First-principles data

## K3Tl2InO6 (C2/m)
r2SCAN shifted to the HSE06 gap results
long-wavelength refractive index: 2.03
ε_inf: 4.12
real part of the complex refractive index at 589 nm: 2.12
birefringence Δn at long wavelengths: 0.125
589 nm birefringence: 0.145
lowest photon energy with direct absorption coefficient α_dir ≥ 1 μm⁻¹: 3.02 eV